Simulation summary

formula	space group	system	method	remark	substitution energy E<sub>sub</sub> [eV]
H<sub>2</sub>Cd<sub>2</sub>SO<sub>6</sub>	#15	Zn<sub>Cd</sub>, 1 out of 8	PET-OMat-S (machine-learned potential)	-	-0.3
Cu3AlTe4	P-43m	Sn substituting for Al, 1 in 4	r2SCAN-L	doubtful: it includes the strain energy of another functional's geometry	1.3
monoclinic ZrO<sub>2</sub>	-	Au<sub>Zr</sub>, 1 out of 8	WC	doubtful: it includes the strain energy of another functional's geometry	12.3
Sc<sub>5</sub>Si<sub>2</sub>Sb	#69	Nb<sub>Sc</sub> (9-fold site), 1 out of 20	hybrid DFT (HSE06)	-	0.6
V<sub>3</sub>Mo<sub>8</sub>	#12	Ti<sub>V</sub> (site 2 of 2), 1 out of 9	r2SCAN+rVV10	-	-0.1
Nb3Al2C	P4132	Re substituting for Nb, 1 in 12	OFR2	doubtful: it includes the strain energy of another functional's geometry	1.0
Sr<sub>2</sub>Pt<sub>3</sub>Sn	#166	Na<sub>Sr</sub>, 1 out of 8	DFT (LDA)	doubtful: it includes the strain energy of another functional's geometry	0.9
orthorhombic ZnSiN2	Pna21	Mn substituting for Si, 1 in 8	PET-OMat-S (machine-learned potential)	-	3.8
D022 VAl<sub>3</sub>	-	Pd<sub>V</sub>, 1 out of 9	DFT-PBEsol	-	-0.1
Zr<sub>3</sub>CN<sub>2</sub>	#187	Si<sub>C</sub>, 1 out of 6	DFT (r2SCAN)	-	3.2
PNF<sub>2</sub>	#36	Ge<sub>N</sub>, 1 out of 8	SCAN+rVV10	doubtful: it includes the strain energy of another functional's geometry	4.1
Cu<sub>11</sub>Ga<sub>3</sub>	#6	Cd<sub>Ga</sub> (site 1 of 2), 1 out of 6	DFT (r2SCAN)	-	0.8